Crystal, Symmetry, Case, Functional, Result
LaNiSi2, No. 63, (131) surface plane, r2SCAN, r2SCAN molecular adsorption energy of CH4 -0.22 eV
Ta15C13, No. 71, -, PBEsol, volume per atom 11.6 Å³ per atom